First-principles data

Tl2ZrBr6 in R-3, sheet, 1 layer | r2SCAN+rVV10 | ionization potential 7.01 eV
(110)-oriented Ag3TeSe4 surface in Pmn21, 11.0 Å slab | DFT (r2SCAN) | ionization potential 5.48 eV
(010)-oriented Sc3AsTe3 surface in P21/m, 7.9 Å slab | DFT (LDA) | ionization potential 5.13 eV
Hf3TiS2Se6 in C2/m, sheet, 2 layers | optPBE-vdW | ionization potential 5.68 eV
copper cadmium gallium sulfide (CuCd2GaS4) in Cm, (010)-oriented surface, 5.8 Å slab | DFT (PBEsol) | ionization potential 5.04 eV
SrMg2As2 in P-3m1, (10-11) surface, 16.9 Å film | BEEF-vdW | ionization potential 4.04 eV
LaBrI2, freestanding sheet | DFT (PBEsol) | ionization potential 6.15 eV
SbS2 in C2/m, freestanding sheet, number of layers: 2 | rVV10 (remark: doubtful) | ionization potential 5.32 eV
sodium actinium lead sulfide (NaAcPb2S4) in I4/mmm, (100)-oriented surface, 11.8 Å slab | DFT (r2SCAN) | ionization potential 4.54 eV
BiSbSeTe2, freestanding sheet | MS1 (remark: doubtful) | ionization potential 5.20 eV
PbSnSe2 in P4/nmm, (001) surface, 12.1 Å film | HSE03 | ionization potential 3.97 eV
(010)-oriented CuGa2AsSe2 surface in Cmc21, 10.3 Å slab | hybrid DFT (HSE06) | ionization potential 5.41 eV
yttrium indium gallium nitride (YInGaN3), (100)-oriented slab, thickness: approx. 11 Å, indexing: ordered cell | mBEEF | ionization potential 6.02 eV
yttrium silver selenide (YAgSe2) in P-3m1, (11-20)-oriented surface, 16.1 Å slab | hybrid DFT (HSE06) | ionization potential 5.79 eV
La2PbI2 in R-3m, sheet, 2 layers | r2SCAN+D3(BJ) | ionization potential 4.52 eV
(100)-oriented ordered InP0.5As0.5 surface in Pmn21, 10.6 Å slab | hybrid DFT (HSE06) | ionization potential 5.42 eV
(010)-oriented ordered PbS0.25Se0.25Te0.5 surface in Cm, 11.0 Å slab | DFT (PBEsol) | ionization potential 4.64 eV
(010)-oriented ordered CdS0.25Se0.75 surface in C2/m, 7.9 Å slab | DFT (PBEsol) | ionization potential 5.06 eV
LaScO3 in P21/m, (001) surface, 19.2 Å film | r2SCAN+rVV10 | ionization potential 5.53 eV
aluminum oxide (Al2O3) in C2/c, (010)-oriented surface, 11.5 Å slab | sX-LDA | ionization potential 8.51 eV
thallium iodide (TlI3) in Pnma, (001)-oriented surface, 9.6 Å slab | HSE12 | ionization potential 6.97 eV
BaAl2S4, (100) film, about 8 Å thick (on the ordered crystal's own axes), with Te for the outermost S | TASK | ionization potential 6.19 eV
(11-20)-oriented ordered Mg0.25Zn0.75Te surface in P3m1, 6.5 Å slab | DFT (PBEsol) | ionization potential 5.55 eV
(11-20)-oriented MgZn2SSe2 surface in P3m1, 6.0 Å slab | AM05 | ionization potential 5.65 eV
MgCd3Te4 in Cm, (010) surface, 11.5 Å film | SOGGA | ionization potential 5.41 eV
(11-20)-oriented Ga3N2P surface in P3m1, 8.5 Å slab | hybrid DFT (HSE06) | ionization potential 5.29 eV
(100)-oriented CsSbF4 surface in C2, 11.3 Å slab | hybrid DFT (HSE06) | ionization potential 7.55 eV
ReSTe in P-1, sheet, 1 layer | rVV10 | ionization potential 5.16 eV
thallium fluoride (TlF) in Pmmn, (010)-oriented surface, 17.8 Å slab | MS1 | ionization potential 5.63 eV
(001)-oriented monazite-type PbSeO4 surface, 3.5 Å slab | HISS+SOC | ionization potential 8.76 eV
(100)-oriented ordered In0.8Ga0.2As0.4Sb0.6 surface in Imm2, 8.9 Å slab | r2SCAN+D3(BJ) | ionization potential 4.82 eV
Sr2SiO4 in P21/m, (100) surface, 10.4 Å film | SCAN+rVV10 | ionization potential 5.70 eV